Calculations on Ca3ZnO4 (space group Amm2) with DD-r2SCANH yield a calculated minimum vertical band gap of 5.178 eV and a 50th-percentile optical transition energy of 11.14 eV.